First-principles data

Crystal & Case & Method & Remark & C 1s core-level shift (CLS) vs. C bonded to 3 H and N in gas-phase TEMAH, averaged over 4 such atoms [eV] & Ground-state (initial-state) contribution to the C 1s binding-energy shift relative to C bonded to 3 H and N in gaseous Hf(NEtMe)4, averaged over 4 such atoms [eV] & ΔE$_{FS}$ for C 1s relative to C bonded to 3 H and N in gaseous Hf(NEtMe)4, mean of 4 such atoms [eV] \\
\hline
F-covered α-cristobalite SiO$_{2}$(101) (F coverage = 4.9 nm⁻²) & C atom (bonded to 3 H and N; C-N 1.45 Å; one of 3 alike) of intact adsorbed Hf(NEtMe)4, coverage 0.61 × 10¹⁴ cm⁻² & r2SCAN ΔSCF on r2SCAN+rVV10 geometries & not checked against measurements & 0.39 & 1.02 & -0.63 \\